Calculated properties

Ag1 In1 Se2 (P42/m, tetragonal), +0.5% uniaxial strain along [100]
functional: HLE17
CBM effective mass: 0.56 m0

Hf2Ir2Co2InSn (P-4m2), on the lattice of Hf2Ir2Co2ZnIn
functional: WC
D(E) averaged from about 0.2 eV below to about 0.2 eV above E_F: 0.424 states/eV per atom
spin polarisation in the vicinity of the Fermi level: 25.70 %
maximum spin magnetic moment on a single atom: 1.214 Bohr magnetons